DFT results

When one impact of a neutral 25 eV Ne atom on Si(100)-(2×1), with one Cl on each dimer atom (incident along the normal, on a line that passes 1.91 Å from Si 1.2 Å below the top and 0.14 Å from Si 2.5 Å below the top, slab at 0 K, depths below the host's highest atom, negative above it) is calculated with r²SCAN molecular dynamics (remark: one trajectory, not a mean), the distance from the impinging particle to its closest neighbor after 26.2 fs of simulation time is 2.27 Å, the distance from the impinging particle to its closest neighbor after 30.7 fs of simulation time is 1.79 Å, the distance from the impinging particle to its closest neighbor after 37.3 fs of simulation time is 1.22 Å, the distance from the impinging particle to its closest neighbor after 61.6 fs of simulation time is 2.49 Å, the distance from the impinging particle to its closest neighbor after 120.2 fs of simulation time is 2.51 Å and the distance from the impinging particle to its closest neighbor after 225.2 fs of simulation time is 2.89 Å.
When one impact of a neutral 25 eV Ar atom on initially bare TiN(100), after adding 8.4 Cl per nm² (incident normally, aim point 0.1 Å from the uppermost atom, Cl, path passing Cl 2.2 Å above the top at 0.10 Å and Ti at the top at 0.10 Å, slab at 0 K, depth is distance below the host's highest atom, negative above it) is calculated with r²SCAN molecular dynamics (remark: one trajectory, not a mean), the distance from the impinging particle to its closest neighbor after 62.6 fs of simulation time is 3.02 Å, the distance from the impinging particle to its closest neighbor after 85.7 fs of simulation time is 3.28 Å, the distance from the impinging particle to its closest neighbor after 108.1 fs of simulation time is 3.50 Å and the distance from the impinging particle to its closest neighbor after 129.8 fs of simulation time is 3.80 Å.
When one impact of a neutral 25 eV F atom on isolated graphene monolayer (incidence: normal, impact parameters: 1.10 Å and 1.11 Å (two first-layer C atoms), slab temperature: 0 K, depth origin: topmost host atom, positive downward) is calculated with r²SCAN molecular dynamics (remark: one trajectory, not a mean), the distance from the impinging particle to its closest neighbor after 35.2 fs of simulation time is 1.71 Å, the distance from the impinging particle to its closest neighbor after 46.2 fs of simulation time is 1.61 Å, the distance from the impinging particle to its closest neighbor after 68.6 fs of simulation time is 1.45 Å, the distance from the impinging particle to its closest neighbor after 77.2 fs of simulation time is 1.74 Å, the distance from the impinging particle to its closest neighbor after 85.9 fs of simulation time is 1.99 Å and the distance from the impinging particle to its closest neighbor after 104.3 fs of simulation time is 3.20 Å.
We ran r²SCAN molecular dynamics on one impact of a neutral 35 eV Ar atom on bare Cu(111) surface (launched straight down at a 0 K slab, toward a spot 0.1 Å from the middle of the widest space between top atoms, on a line 1.36 Å from one top Cu and 1.47 Å from a second, depths counted down from the highest host atom, negative values lying above it) (remark: one trajectory, not a mean) and found that its distance from the impinging particle to its closest neighbor after 1 fs of simulation time is 3.96 Å, its distance from the impinging particle to its closest neighbor after 6 fs of simulation time is 3.36 Å, its distance from the impinging particle to its closest neighbor after 11 fs of simulation time is 2.78 Å, its distance from the impinging particle to its closest neighbor after 16.1 fs of simulation time is 2.24 Å, its distance from the impinging particle to its closest neighbor after 21.4 fs of simulation time is 1.79 Å and its distance from the impinging particle to its closest neighbor after 26.3 fs of simulation time is 1.58 Å.
When one impact of a neutral 25 eV H atom on free monolayer of h-BN (θ = 0°, impact parameters 0.71 Å to the topmost B and 0.73 Å to the topmost N, T = 0 K, depth z positive into the slab from the highest host atom, z < 0 above it) is calculated with r²SCAN molecular dynamics (remark: one trajectory, not a mean), the distance from the impinging particle to its closest neighbor after 0.1 fs of simulation time is 2.85 Å, the distance from the impinging particle to its closest neighbor after 1 fs of simulation time is 2.25 Å, the distance from the impinging particle to its closest neighbor after 2 fs of simulation time is 1.66 Å, the distance from the impinging particle to its closest neighbor after 2.9 fs of simulation time is 1.12 Å, the distance from the impinging particle to its closest neighbor after 3.8 fs of simulation time is 0.79 Å and the distance from the impinging particle to its closest neighbor after 3.9 fs of simulation time is 0.77 Å.